Simulation summary

cubic Au3 Li1 (No. 221) | DFT (PBEsol) | elastic constant C44: 47.76 GPa | Poisson's ratio (Hill average): 0.374 | longitudinal speed of sound in a polycrystal: 3.372 km/s | transverse speed of sound in a polycrystal: 1.514 km/s | elastic Debye temperature: 202.6 K
tetragonal Pb2 S2 Se1 Sn1 (No. 139) | PET-OMAD-S (machine-learned potential) | elastic constant C44: 10.67 GPa | Poisson's ratio (Hill average): 0.304 | longitudinal speed of sound in a polycrystal: 3.413 km/s | transverse speed of sound in a polycrystal: 1.812 km/s | elastic Debye temperature: 203.8 K
tetragonal Al1 Mo3 (No. 123) | DFT (PBEsol) | elastic constant C44: 83.72 GPa | Drude plasma energy (mean over directions): 4.835 eV | Drude plasma energy (in the basal plane): 4.291 eV | Drude plasma energy (along c): 5.770 eV | resistivity times mean free path, ρλ (mean over directions): 9.052 10⁻¹⁶ Ω m² | resistivity times mean free path, ρλ (in the basal plane): 11.26 10⁻¹⁶ Ω m²
In4P3As (R3m) | PET-OMAD-S (machine-learned potential) | elastic constant C44: 25.74 GPa | Poisson's ratio (Hill average): 0.293 | Vickers hardness (empirical estimate): 4.507 GPa | longitudinal speed of sound in a polycrystal: 4.523 km/s | transverse speed of sound in a polycrystal: 2.446 km/s | elastic Debye temperature: 274.0 K
fluorite-type PtAl2 (No. 225) | DFT (PBEsol) | elastic constant C44: 46.93 GPa | Poisson's ratio (Hill average): 0.365 | longitudinal speed of sound in a polycrystal: 4.918 km/s | transverse speed of sound in a polycrystal: 2.270 km/s | elastic Debye temperature: 295.8 K
tetragonal Fe2 Si2 Zr1 (No. 139) | PET-OMAD-S (machine-learned potential) | elastic constant C44: 96.31 GPa | Poisson's ratio (Hill average): 0.302 | longitudinal speed of sound in a polycrystal: 6.761 km/s | transverse speed of sound in a polycrystal: 3.602 km/s | elastic Debye temperature: 504.0 K
VRuSi (F-43m) | DFT (PBEsol) | elastic constant C44: 46.78 GPa | Poisson's ratio (Hill average): 0.409 | longitudinal speed of sound in a polycrystal: 6.162 km/s | transverse speed of sound in a polycrystal: 2.418 km/s | elastic Debye temperature: 330.1 K
Pb2CdS2Se (P-3m1) | PET-OMAD-S (machine-learned potential) | elastic constant C44: 32.47 GPa | Poisson's ratio (Hill average): 0.329 | longitudinal speed of sound in a polycrystal: 3.435 km/s | transverse speed of sound in a polycrystal: 1.733 km/s | elastic Debye temperature: 199.6 K
hexagonal N3 Ta1 W2 (No. 189) | r2SCAN meta-GGA | elastic constant C44: 145.4 GPa | Poisson's ratio (Hill average): 0.282 | longitudinal speed of sound in a polycrystal: 6.412 km/s | transverse speed of sound in a polycrystal: 3.531 km/s | elastic Debye temperature: 537.3 K
wurtzite BN | PET-OMAD-S (machine-learned potential) | elastic constant C44: 313.9 GPa | highest zone-centre vibration of the computed cell: 1130 cm⁻¹ | Poisson's ratio (Hill average): 0.129 | longitudinal speed of sound in a polycrystal: 15.53 km/s | transverse speed of sound in a polycrystal: 10.14 km/s | elastic Debye temperature: 1834 K [experiment: longitudinal speed of sound 16000 m/s (wurtzite, orientational average, inelastic X-ray scattering), transverse speed of sound 11450 m/s, or 11.45 km/s (wurtzite, orientational average, inelastic X-ray scattering), Debye temperature 1400 K (wurtzite, 300 K); BN (cubic, F-43m): Poisson's ratio 0.121 (298 K, isotropic aggregate average from single-crystal elastic constants)]
W2PtAl5 (P4/mmm) | PET-MAD-S 1.6 (machine-learned potential) | elastic constant C44: 80.99 GPa | Poisson's ratio (Hill average): 0.295 | longitudinal speed of sound in a polycrystal: 5.411 km/s | transverse speed of sound in a polycrystal: 2.919 km/s | elastic Debye temperature: 392.3 K
L12 LaPd3 (Pm-3m) | DFT (PBEsol) | elastic constant C44: 58.57 GPa | Poisson's ratio (Hill average): 0.324 | longitudinal speed of sound in a polycrystal: 4.347 km/s | transverse speed of sound in a polycrystal: 2.219 km/s | elastic Debye temperature: 283.1 K